Simulation summary

Formula & Symmetry & Case & Functional & Remark & Workfunction [eV] & measured \\
\hline
Ba1 Ge1 Pd1(110) surface & P213 & film thickness 14.3 Å & DFT (PBEsol) & - & 2.47 & - \\
Ba1 Cu2 Si2 Sr1(11-20) surface & P-3m1 & film thickness 4.1 Å & DFT-LDA & - & 2.57 & - \\
As2 Ga1 Y6(10-10) surface & P-62m & film thickness 6.8 Å & r2SCAN+SOC & - & 2.95 & - \\
Ag1 Se5 Sn4(110) surface & I4/m & film thickness 13.0 Å & BLYP & - & 4.24 & - \\
C5 Ta4 Zr1(110) surface & I4/mmm & film thickness 9.0 Å & optPBE-vdW & - & 3.62 & Ta0.8Zr0.2C (alloy): work function = 4.01 eV (polycrystal, 1800 K, effective work function for A = 120 A/cm2/K2, vacuum hot-pressed, thermionic emission) \\
RhAl3 & P63/mmc & (11-20) surface, 10.6 Å film & DFT (PBEsol) & - & 4.58 & - \\
S3 Se1 Ta1 W1 & - & two-dimensional (2D) nanosheet & DFT (PBEsol) & doubtful & 5.53 & - \\
Mg2 Rh2 Si1(100) surface & P4/mbm & film thickness 12.1 Å & DFT (PBEsol) & - & 3.85 & - \\
Sc2SeS & P63/mmc & (11-20) surface, 5.5 Å film & DFT (PBEsol) & - & 3.03 & - \\
Co1 Ga4 La1 Rh2(11-20) surface & R-3m & film thickness 6.2 Å & DFT (PBEsol) & - & 4.14 & - \\
La3 Ni1 Rh2 Sn3(10-10) surface & P-62m & film thickness 6.5 Å & hybrid DFT (HSE06) & - & 2.30 & - \\
B1 Se1 Ta1 & R-3m & two-dimensional (2D) nanosheet, 1L & HSEsol & doubtful & 4.85 & - \\